Calculated properties

Compound  System  Functional  Remark  Energy at the top of the minimum-energy path relative to the unreacted neutral site and isolated HF [eV]
a regular Zn-O bond near the interface of amorphous HfO2 on amorphous InGaZnO4  0.4 Å into the amorphous HfO2 from interface 1, total charge 0, reaction: among the atoms of Zn-O + HF, a step that breaks Ga-O, Ga-O, Zn-O, Zn-O, O-H, Hf-O and Hf-O and forms Zn-O, O-H and Hf-O  RPBE  one path at one site in one model; a more direct path may be much lower; more than one step, with one saddle converged; not checked against measurements  1.48